Q: What does r2SCAN+rVV10 give for Bi2O4Zn (space group C2/m, no. 12)?
A: The E_f is -1.35 eV/atom.